## MgPbSe2 (space group P-3m1)
r2SCAN results
remark: without LO-TO splitting
maximum zone-center phonon frequency (no LO-TO splitting): 247 1/cm